Simulation summary

| Formula | Space group | Case | Method | Result |
|---|---|---|---|---|
| rhombohedral Bi2Se3 | R-3m | sheet, 1 layer | r2SCAN+D3(BJ) | nearest-neighbor distance averaged over all atoms 2.895 angstrom; z_max − z_min of the atomic positions 7.005 angstrom; a-axis lattice constant 4.131 angstrom |
| 2H-WSSe | - | - | GLLB-SC | CBM effective mass 0.49 m_0 |
| Mg4CdCuO6 | P2/m | N substituting for O (site 1 of 4), 4.17% N | PW91 | largest atomic spin magnetic moment 0.655 Bohr magnetons |
| CdI2-type FeBr2 | P-3m1 | sheet, 4 layers | rev-vdW-DF2 | DOS near EF (about ±0.2 eV) 0.953 states/eV per atom; spin polarization near EF -100 %; largest atomic spin magnetic moment 3.452 Bohr magnetons |